1. NaLi₂PaS₄ (space group No. 10): DFT-r2SCAN mean atomic volume 20.4 Å^3/atom